Calculated properties

At the DFT-HSE06 level, LiSrN in P4₂/mmc, tetragonal (remark: doubtful: it includes the strain energy of another functional's geometry) shows an energy of formation of -0.50 eV per atom.
According to r2SCAN+D3(BJ), Sn₂PtS₄Se₂ in C2/m, monoclinic has an energy of formation of -0.55 eV per atom.
According to vdW-DF-C09, Cd₂Si in Fm-3m, cubic has an energy of formation of 0.23 eV per atom.
According to DFT-HSE06, BeZn3Se4 in R3m has an energy of formation of -0.85 eV per atom.
At the GAM level, Ti3Ta3Al2C4 in P3m1 shows an energy of formation of -0.33 eV per atom.
At the HSE06+D3(BJ) level, InAsSb₂Se₂Te₄ in Pm, monoclinic (remark: doubtful: it includes the strain energy of another functional's geometry) shows an energy of formation of -0.17 eV per atom.
At the rVV10 level, AlSBr in Pmn2₁, orthorhombic shows an energy of formation of -1.32 eV per atom.
At the DFT-PBEsol level, GaSc₂BP₄ in Pm, monoclinic shows an energy of formation of -0.58 eV per atom.
At the PET-MAD-S 1.6 (machine-learned potential) level, HfWSn in I4/mmm, tetragonal shows an energy of formation of -0.01 eV per atom.
At the DFT-HSE06 level, Hf4CuGeN2 in P-6m2 (remark: doubtful: it includes the strain energy of another functional's geometry) shows an energy of formation of -1.00 eV per atom.
According to PET-MAD-S 1.6 (machine-learned potential), Ba₂CaLaSb₂ in P-4m2, tetragonal has an energy of formation of -1.04 eV per atom.
According to rVV10, SbP₃O₄F₄ in P1, triclinic has an energy of formation of -1.95 eV per atom.
According to DFT-HSE06, Pb₂GeSi₅ in P3m1, trigonal has an energy of formation of 0.33 eV per atom.
At the DFT-r2SCAN level, MgCd₄Se₅ in R3m, rhombohedral shows an energy of formation of -0.90 eV per atom.
At the PET-OMAD-S (machine-learned potential) level, Pb₂CaAsBr₂Cl in P4/mmm, tetragonal shows an energy of formation of -1.05 eV per atom.
According to DFT-HSE06, AuAs in P-3m1, trigonal (remark: doubtful: it includes the strain energy of another functional's geometry) has an energy of formation of 0.08 eV per atom.
At the DFT-HSE06 level, CsPdO6I in P312 shows an energy of formation of -0.59 eV per atom.
According to r2SCAN+SOC, Ca₂CuZn₃ in R-3m, rhombohedral has an energy of formation of -0.22 eV per atom.
At the DFT-HSE06 level, Hf₂P₂TeSe in Imm2, orthorhombic shows an energy of formation of -1.06 eV per atom.
At the DFT-HSE06 level, Ga₄AsBi₃ in P-43m, cubic shows an energy of formation of -0.11 eV per atom.
At the DFT-r2SCAN level, Ag₁₀InSn in C2/m, monoclinic shows an energy of formation of 0.00 eV per atom.
At the r2SCAN+D3(BJ) level, Ga₂S₂Te in I4₁md, tetragonal (remark: doubtful: it includes the strain energy of another functional's geometry) shows an energy of formation of -0.74 eV per atom.
At the r2SCAN+rVV10 level, B4P3N in Imm2 shows an energy of formation of -0.21 eV per atom.
At the DFT-r2SCAN level, LaScC in Pmmn, orthorhombic shows an energy of formation of -0.45 eV per atom.